Simulation summary

Task: estimate the r²SCAN+U result for NiSn(SO4)2 (space group C2/m).
Answer: net magnetization 0.0 μB per atom